Calculated properties

1. B2 NiBe: RPBE (remark: not checked against measurements; the lattice has imaginary phonons at 295 K in one or more functionals) resistivity–mean free path product, constant-λ approximation 7.32 ×10⁻¹⁶ Ω m²
2. gas-phase protolysis Rh(cod)Cp + CH3OH → Rh(CH3O)(cod) + CpH, cod: 1,5-cyclooctadiene: PW6B95-D3(BJ)//ωB97X-D3(BJ) (remark: the same calculation in ωB97M-V missed its lab check on activation energies; the saddle lies below the separated products) ΔH‡ (298 K, singlet path, vs. separated reactants) 113.3 kJ mol⁻¹
3. OH-terminated amorphous HfO2 (6.7 OH nm⁻²), inhibitor layer of butylphosphonic acid (bound by BuPO3H2 + OH* → PC4H10O3* + H2O), surface cell area 1.19 nm²: optB88-vdW//r2SCAN+rVV10 (remark: r2SCAN+rVV10 missed its lab check on layers' densities and losses; one patch of a glass that a learned potential made; sensitive to the site; some protons have moved) mean reaction energy of the molecules added between 0 and 0.8 per nm² -2.03 eV, mean reaction energy of the molecules added between 0.8 and 1.7 per nm² -2.02 eV, mean reaction energy of the molecules added between 1.7 and 2.5 per nm² -1.92 eV, mean reaction energy of the molecules added between 2.5 and 3.3 per nm² -1.36 eV, mean reaction energy of the molecules added between 3.3 and 4.2 per nm² -1.08 eV
4. zinc-blende GaAs, Te dopant on an As site (TeAs), +1 charge state, excluding phonon scattering by free carriers: PBEsol (partly with r2SCAN force constants) + T-matrix and Boltzmann transport (remark: the same calculation in r2SCAN missed its lab check on dopants that give free carriers; the defect's scattering is probably a little low) defect concentration at which κ_latt(300 K) is 10% below its defect-free value 2.7e+19 cm⁻³, defect concentration at which κ_latt(300 K) is 50% below its defect-free value 5.1e+20 cm⁻³
5. aqueous [Ni(HO2)(OH)(H2O)4], octahedral, triplet, ligand bound by 1 O, protonated at O; ligand, in any protonation state: peroxide: B3LYP-D4/C-PCM with no outer waters maximum harmonic frequency ω_max 3829 cm⁻¹
6. elementary step MoO(NH2)(OH)* → MoO2(NH2)* + H* on β-Mo2N(001) (Mo/N termination): harmonic transition-state theory on rev-vdW-DF2 (remark: this method missed its lab check on barriers) 200 °C forward rate constant, log10(k/s⁻¹) 4.2, 300 °C forward rate constant, log10(k/s⁻¹) 5.7, 400 °C forward rate constant, log10(k/s⁻¹) 6.8, log10 of the reverse rate constant in s⁻¹ at 300 °C, per site at unit coverages -1.1
7. PbSe (Fm-3m, #225), γ-line for a rigid shift of 1/6[-1-12] on the (111) plane: PBEsol on r2SCAN geometries (remark: not checked against measurements; the crystal is soft or unstable, so it depends on the cell's height) unstable stacking fault energy γ_usf with relaxation only normal to the slip plane 332 mJ/m², γ-surface energy at the full slip vector, atoms relaxed only perpendicular to the slip plane 290 mJ/m²
8. bare Mo(110), tetrakis(dimethylamido)hafnium adsorbed on a full inhibitor layer of pyridine (bound by pyridine → C5H4N* + ½ H2; 4.6 per nm²), 1.54 nm² cell, gas at 10 Pa: transition-state theory on optB88-vdW//r2SCAN+rVV10 (remark: not checked against measurements; with estimated vibrations) log10 θeq of the intact molecule at 250 °C, neglecting reactions -7.6
9. Pt5Ga3 (Cmmm, #65), geometry optimized at the r²SCAN level, axis convention c < a < b: r2SCAN with spin–orbit coupling (remark: the lattice has imaginary phonons at 295 K in one or more functionals) Sharvin conductance per unit area through the (111) plane 0.525 ×10¹⁵ S/m²
10. BaTiO3(001) thin-film capacitor (polar tetragonal P4mm phase) with Ir-terminated IrAl(001) electrodes at zero bias (short circuit), thickness 17 cation planes, terminated by BaO, IrAl in the CsCl structure strained to match the ferroelectric, abrupt junctions, single-domain state: TASK on r2SCAN+rVV10 geometries (remark: the same calculation in HSE06 missed its lab check; the electrode is strained by up to 6.2%; carriers spilled into the film in r2SCAN+rVV10, so barriers and fields reflect a pinned band edge, not the interface) n-type Schottky barrier with polarisation pointing away from the interface -0.32 eV, electron barrier height for polarization directed toward the interface 0.75 eV, hole barrier Φh at the interface with negative bound polarization charge 2.96 eV, p-type Schottky barrier with polarisation pointing towards the interface 1.89 eV
11. rock-salt MgO, C dopant on an O site (CO), spin-1/2 defect with charge -1 in a roughly D3d configuration: HSE06 hybrid DFT total spin-up minus spin-down population of the C atoms 0.70 electrons, total spin-up minus spin-down population of the Mg atoms 0.17 electrons, total spin-up minus spin-down population of the O atoms 0.13 electrons
12. silyl-transfer reaction Rh(CH2CHCH2)(CO)2 + SiH4 → Rh(SiH3)(CO)2 + CH3CHCH2 in the gas phase: ωB97X-D3(BJ) reaction entropy change ΔS at 298 K and a pressure of 1 bar 51.4 J/(mol K), ΔZPVE from reactants to products 5.7 kJ mol⁻¹
13. first transition state in the aqueous cleavage of the Sn-O bond of Sn(CH3)(OH)2-OSn(OH)2CH3 (a cluster model of a tin-oxo resist) by HF with H3O⁺, 3 further explicit waters, etchant at 1 mol/L, its parts already together, a path on which the metal first binds the new group; at this point: Sn-F forms: B3LYP-D4/C-PCM r(Sn–O_leaving) 2.084 angstrom, imag. freq. (abs. value) 75 cm⁻¹, forming Sn–F bond distance 2.883 angstrom, entering group–reaction centre–leaving group angle 57 °
14. Al substituting for Hf paired with an O vacancy at the 180° domain wall on (100) in polar orthorhombic (Pca2₁) HfO2, with the tetragonal pattern reversed and the polar layers in register, charge +1, defect at (0, 0, 0) and (-0.25, -0.25, 0.25) of the non-polar parent's cell, 3-fold O site, one defect per 51 Å² of wall, wall moving with oxygen crossing the cation plane: HSE06 on r2SCAN+rVV10 geometries (remark: not checked against measurements) domain-wall motion barrier without the defect, for the same wall area 0.097 eV
15. gaseous BMe2, name: dimethylboron: ωB97M-V without VV10//ωB97X-D3(BJ) magnitude of the dipole moment 1.09 D
16. the C11b MoSi2(110) / about 10 Å of melt-quenched TaN / C11b MoSi2(110) junction, the lowest in energy of 3 small samples, listed from the bottom up, close-packed rows parallel: DFT (PBEsol) (remark: the same calculation in r2SCAN missed its lab check; a learned potential made the glass) rigid-separation work at the weakest cleavage plane 4.17 J/m², work of separation after relaxation at the weakest rigid cleavage plane 2.98 J/m², rigid work of separation (between the lower MoSi2 and the TaN) 4.77 J/m², rigid work of separation (between the TaN and the upper MoSi2) 4.17 J/m²
17. amorphous mixed oxide of indium, gallium and zinc in the atomic proportions 2:1:2, O atom (bonded to 3 Zn; 2.51 Å from the defect) at interstitial H (charge -1; as H on metal; nearest metals Zn at 1.5 Å, Zn at 1.9 Å, Zn at 2.3 Å, In at 2.7 Å and Zn at 3.3 Å): LAK on r2SCAN geometries (remark: such values missed their lab check; a learned potential made the glass; usually not the lowest form at this charge; includes a lasting rearrangement of the glass) ¹⁷O quadrupolar coupling constant C_Q 3.46 MHz
18. h-BN (P63/mmc, #194), Cl dopant on a N site (ClN): G₀W₀@r2SCAN + r2SCAN+rVV10 relaxation energies (remark: the host's gap may be too narrow; not converged with the cell's size; not checked against measurements) (0/−2) defect level above the top of the valence band 5.36 eV
19. the gas-phase dissociative ionization e⁻ + AlCl(NiPr2) → AlCl⁺ + NiPr2 + 2 e⁻: ωB97M-V//ωB97X-D3(BJ) (remark: not checked against measurements) minimum energy thermochemically required for the reaction at 0 K 10.93 eV
20. the gas-phase dissociation AlCpCl⁺ → AlCl + Cp⁺: ωB97M-V//ωB97X-D3(BJ) (remark: not checked against measurements) D(0 K) 3.99 eV
21. RuSi (Pm-3m), interstitial O: PBEsol + defect scattering theory (remark: not checked against measurements; may not be converged with the cell's size) dilute-limit defect resistivity per at.% 12.3 μΩ cm per at.%
22. the reaction SiHN(C(CH3)(NCH3))(CH3)* → SiN(C(CH3)(NCH3))(CH3)* + H* on Ir(111): r2SCAN+rVV10//rev-vdW-DF2 (remark: the same calculation in rev-vdW-DF2 missed its lab check) activation energy from the adsorbed reactant 0.80 eV
23. a-Ga-Zn-O (cation ratio Ga:Zn = 5:1), O atom (of a hydroxyl; neighbours Zn at 1.95 Å (which has 5 O), Ga at 1.96 Å (5 O); H at 0.969 Å; 0.97 Å from the defect) at interstitial H (charge -1; as a hydroxyl; nearest metals Zn at 2.4 Å, Ga at 2.4 Å, Ga at 2.9 Å, Ga at 3.1 Å and Ga at 3.6 Å): HSE06 ΔSCF on r2SCAN geometries (remark: a learned potential made the glass; metals trap two of the electrons, and in HSE06 such forms are almost never as stable as charge +1; includes a lasting rearrangement of the glass; without the cell's charged background, about 0.2 eV higher per unit of positive charge) O 1s core-level binding energy shift relative to the O average in the defect-free film 0.33 eV
24. hydroxylated α-cristobalite SiO2(101) with 4.9 single silanols per nm², reaction O-Hf(OEt)3* → O-Hf(OH)(OEt)2* + CH2=CH2 (alkene elimination; following O-H* + Hf(OEt)4 → O-Hf(OEt)3* + EtOH; the grafted Hf is bonded to one O and one OH of the surface), 1.63 nm² supercell: transition-state theory on rev-vdW-DF2//r2SCAN+rVV10 (remark: not checked against measurements) decadic logarithm of the kinetic constant in 1/s for an intermediate crossing the barrier at 100 °C -12.4, decadic logarithm of the kinetic constant in 1/s for an intermediate crossing the barrier at 200 °C -7.0, decadic logarithm of the kinetic constant in 1/s for an intermediate crossing the barrier at 300 °C -3.5, decadic logarithm of the kinetic constant in 1/s for an intermediate crossing the barrier at 400 °C -1.0